Computed values

When an antimony-on-germanium substitution adjacent to a germanium monovacancy in tetragonal GeO$_2$ (charge -2, spin 1/2, about C1 symmetry, nucleus: O with 2 Ge at 1.91 Å, with the most spin) is calculated with DFT-HSE06, the principal component of A(¹⁷O) with the smallest absolute value is 74.0 MHz, the oxygen-17 hyperfine interaction tensor eigenvalue with the middle absolute value is 78.2 MHz, the ¹⁷O A-tensor eigenvalue of largest magnitude is -322 MHz and the core-polarization contribution to the ¹⁷O isotropic hyperfine coupling constant is 113 MHz. We ran DFT-r2SCAN on an indium-on-tin substitution adjacent to a nitrogen-on-oxygen substitution in romarchite (SnO) (charge -1, Cs symmetry, atom: the defect's N, with 3 Sn and 1 In as neighbours) and found that its maximum eigenvalue of the atom's 3×3 on-site Hessian block (all other atoms frozen) is 15.1 eV/Å², its intermediate principal value of the onsite force-constant tensor Φ$_{ii}$ (all other atoms clamped) is 14.1 eV/Å² and its on-site IFC (softest axis, other atoms fixed) is 9.34 eV/Å². We ran DFT-HSE06 on N substituting for O near the a-Al$_2$O$_3$/a-InGa$_3$Zn$_2$O$_8$ interface (distance to interface 1 = 2.5 Å, in a-InGa$_3$Zn$_2$O$_8$, nearest neighbors 2 × Ga, 2 × Zn) (remark: one site in one model) and found that its net spin magnetic moment in charge state +4 is 1 Bohr magnetons, its nearest-neighbour distance of the N atom (N–O), q = +4 is 1.292 Å, its intrinsic atomic orbital charge, N atom, q = +4 is -0.01 e and its largest Hirshfeld-projected spin on any one atom, an N atom, charge state +4 is 0.56 Bohr magnetons. We ran LAK on r2SCAN geometries on an O atom (bonded to 4 In at 2.10 to 2.29 Å) in amorphous indium zinc oxide with an atomic In:Zn ratio of 5:1 (quenched, defect-free, sample ID 6) (remark: such values missed their lab check; a learned potential made the glass) and found that its ¹⁷O QCC (C_Q) is 1.81 MHz. When a neutral silicon monovacancy in TiSi$_2$ (Cmcm, #63) is calculated with RPBE on r2SCAN geometries (remark: not checked against measurements), the formation energy referenced to bulk Si is 0.69 eV. When a Zn atom (in C2H5Zn; bonded to C, and to C of the surface) of the adsorbed product of the step C-H* + ZnEt2 → C-ZnEt* + C2H6 on diamond (111) capped by a monolayer of H, one on each top C (adsorbed at an areal density of 1.14/nm²) is calculated with r2SCAN ΔSCF on r2SCAN+rVV10 geometries (remark: its lab check passed, but had no case like this; its calibration, in a metal, may not carry over; the product may have lower forms), the binding energy E$_b$ of the zinc 2p3/2 level with respect to the vacuum level of the surface without adsorbates (calibrated to one measured line) is 1026.36 eV. When an O atom (bonded to 3 Ga at 1.86 to 1.94 Å) in amorphous Ga2O3 (defect-free, quenched sample 8) is calculated with r2SCAN with semicore states (remark: such values missed their lab check; a learned potential made the glass), the ¹⁷O QCC (C_Q) is 6.75 MHz. We ran HSE06-D3(BJ) on r2SCAN+rVV10 geometries on one Ar atom on free-standing monolayer h-BN with a 13-atom hole (the three rings about one B) whose 9 rim atoms each carry one H (bound by physisorption) and found that its theoretical E$_{LUMO}$ − E$_{HOMO}$ at Γ (92 sheet atoms per periodic cell) is 5.69 eV. When ZnSe:As (F-43m, N_As = 3.4×10²⁰ cm⁻³, 1.56% of Se sites) (regularly spaced neutral dopants, constrained to the pristine r2SCAN cell, no SO coupling) is calculated with LAK on r2SCAN geometries (remark: not checked against measurements; its carriers are neither clearly free nor bound), the total magnetization per dopant atom is 0.57 Bohr magnetons, the magnetisation projected onto the As atom is 0.09 Bohr magnetons and the magnetization on the sites adjacent to As is 0.04 Bohr magnetons. We ran PBEsol on HSE06 geometries on an arsenic-on-silicon substitution adjacent to a gallium-on-silicon substitution in α-quartz SiO$_2$ (P3$_2$21, #154) (charge -1, spin 1/2, about C1 symmetry, nucleus: Ga with 4 O at 1.80 to 1.82 Å, part of the defect, 3.25 Å from the atom with the most spin) (remark: this charge is never the stable one) and found that its ⁶⁹Ga quadrupole coupling constant is 7.05 MHz and its net unpaired spin inside the atomic Voronoi polyhedron is 0.008 electrons. When a mercury-on-tin substitution in rutile SnO$_2$ (P4$_2$/mnm, #136) (charge -1, spin 1/2, about C2h symmetry, nucleus: Sn with 6 O at 2.03 to 2.08 Å, 3.72 Å from the atom with the most spin, mean of 2 alike) is calculated with DFT-HSE06 (remark: rough, as it's sensitive to the k-mesh; the isotropic part lacks core polarization), the smallest-magnitude principal value of the ¹¹⁹Sn hyperfine tensor is 43.4 MHz, the intermediate-magnitude principal value of the ¹¹⁹Sn hyperfine tensor is 52.2 MHz and the largest-magnitude principal value of the ¹¹⁹Sn hyperfine tensor is 53.4 MHz. We ran PBEsol ΔSCF on r2SCAN+rVV10 geometries on an O atom (in C12H9Co2O6; bonded to C, and to Ru of the surface; O-C 1.28 Å, O-surface Ru 2.11 Å) of reacted dicobalt hexacarbonyl tert-butylacetylene (split into C12H9Co2O6 (on O and Ru) and H (on Ru)) on Ru(0001)-p(2×2)-O (θ = 1/4, hcp sites) (adsorbed at an areal density of 0.57/nm²) (remark: not checked against measurements; other products may be lower) and found that its ΔE$_B$(O 1s) + Φ(adsorbate-free surface), relative to gaseous Co2(CO)6(HC≡CtBu), O bonded to C is -3.52 eV.